{"formula": "PbTl2GeTe2", "case": "sheet, two layers, turned 180°, Te over Pb", "xc": "PBE+D3(BJ)", "remark": "doubtful", "electron work function [eV]": 4.93}
{"formula": "MoSTe", "case": "ultrathin sheet, bilayer, 180° twist, S on top of Te", "xc": "PBE+D3(BJ)", "remark": "doubtful", "electron work function [eV]": 3.28}
{"formula": "NbSSe", "case": "ultrathin sheet, 2L, parallel, top-layer Se over bottom-layer S", "xc": "LDA", "remark": "doubtful", "electron work function [eV]": 6.09}
{"formula": "TaS2", "case": "ultrathin sheet, bilayer, 180° twist, S on top of Ta", "xc": "LDA", "electron work function [eV]": 6.10}
{"formula": "C", "case": "ultrathin sheet", "xc": "HSE", "remark": "doubtful", "electron work function [eV]": 4.31}
{"formula": "ScSbSeTe2", "case": "ultrathin sheet, bilayer, 180° twist, Te on top of Sc", "xc": "PBE+D3(BJ)", "remark": "doubtful", "electron work function [eV]": 5.64}
{"formula": "HfTe2", "case": "sheet", "xc": "GGA-PBEsol", "electron work function [eV]": 4.70}
{"formula": "CoTe2", "case": "ultrathin sheet", "xc": "rev-vdW-DF2", "electron work function [eV]": 5.11}
{"formula": "B2S2Te", "case": "ultrathin sheet, double layer, interlayer rotation 180°, S–S eclipsed across the interface", "xc": "r²SCAN", "electron work function [eV]": 3.73}
{"formula": "GeSe2", "case": "ultrathin sheet, 2L, parallel orientation, Se eclipsing Se", "xc": "LDA", "electron work function [eV]": 5.80}
{"formula": "Al2CuS4", "case": "ultrathin sheet, double layer, interlayer rotation 180°, S–S eclipsed across the interface", "xc": "PBEsol+D3(BJ)", "remark": "doubtful", "electron work function [eV]": 6.62}
{"formula": "ZrTe2", "case": "sheet, two layers, parallel, Te over Zr", "xc": "optB88-vdW", "electron work function [eV]": 5.01}
{"formula": "CdSiSeTe2", "case": "sheet, two layers, turned 180°, Te over Se", "xc": "GGA-PBEsol", "remark": "doubtful", "electron work function [eV]": 4.47}
{"formula": "FeBr2", "case": "ultrathin sheet", "xc": "rev-vdW-DF2", "electron work function [eV]": 5.41}
{"formula": "Ge2P2Te", "case": "ultrathin sheet, double layer, interlayer rotation 180°, P–P eclipsed across the interface", "xc": "PBE+D3(BJ)", "electron work function [eV]": 4.84}
{"formula": "TiS2", "case": "ultrathin sheet, double layer, interlayer rotation 180°, S–S eclipsed across the interface", "xc": "PBE+D3(BJ)", "electron work function [eV]": 5.85}
{"formula": "SiTe2", "case": "ultrathin sheet, 2L, parallel, top-layer Te over bottom-layer Si", "xc": "GGA-PBEsol", "electron work function [eV]": 4.87}
{"formula": "HfSeTe", "case": "ultrathin sheet, bilayer, 180° twist, Te on top of Se", "xc": "PBE+D3(BJ)", "remark": "doubtful", "electron work function [eV]": 4.84}
{"formula": "ordered Zr0.5Ti0.5Br", "case": "ultrathin sheet, 2L, θ = 0°, Br-over-hollow registry", "xc": "LDA", "remark": "doubtful", "electron work function [eV]": 4.42}
{"formula": "SnSeTe", "case": "ultrathin sheet, 2L, parallel orientation, Te eclipsing Te", "xc": "PBE+D3(BJ)", "remark": "doubtful", "electron work function [eV]": 5.35}
{"formula": "GeBiSbTe4", "case": "sheet, two layers, parallel, Te over Te", "xc": "rev-vdW-DF2", "remark": "doubtful", "electron work function [eV]": 5.33}
{"formula": "TiSe2", "case": "ultrathin sheet, two stacked monolayers, same orientation, selenium above deeper-lying selenium", "xc": "optB88-vdW", "electron work function [eV]": 5.68}
{"formula": "HfSTe", "case": "ultrathin sheet, bilayer, 180° twist, Te on top of Hf", "xc": "PBE+D3(BJ)", "remark": "doubtful", "electron work function [eV]": 4.79}
{"formula": "Bi3N4", "case": "ultrathin sheet", "xc": "PBE+D3(BJ)", "electron work function [eV]": 6.26}
{"formula": "GeSb2Te4", "case": "sheet, two layers, turned 180°, Te over Te", "xc": "rev-vdW-DF2", "remark": "doubtful", "electron work function [eV]": 4.39}
{"formula": "GaTlSeTe", "case": "ultrathin sheet, 180°-twisted bilayer with Te in the hollow position", "xc": "LDA", "remark": "doubtful", "electron work function [eV]": 4.70}
{"formula": "NbS2", "case": "sheet, two layers, turned 180°, S over Nb", "xc": "GGA-PBE", "electron work function [eV]": 5.44}
{"formula": "CrPCl", "case": "ultrathin sheet, bilayer, 180° twist, P on top of Cl", "xc": "rev-vdW-DF2", "remark": "doubtful", "electron work function [eV]": 6.38}
{"formula": "GeBi2SeTe3", "case": "sheet, two layers, turned 180°, Te over Bi", "xc": "HSE", "remark": "doubtful: the step to a band edge, which was taken from another method's bands, may not hold here", "electron work function [eV]": 4.37}
{"formula": "TaSe2", "case": "ultrathin sheet", "xc": "GGA-PBEsol", "electron work function [eV]": 5.43}
{"formula": "AlInO3", "case": "ultrathin sheet, double layer, interlayer rotation 180°, O–O eclipsed across the interface", "xc": "PBE+D3(BJ)", "remark": "doubtful", "electron work function [eV]": 7.94}
{"formula": "VS2", "case": "sheet, two layers, turned 180°, S over a hollow", "xc": "LDA", "remark": "doubtful", "electron work function [eV]": 6.31}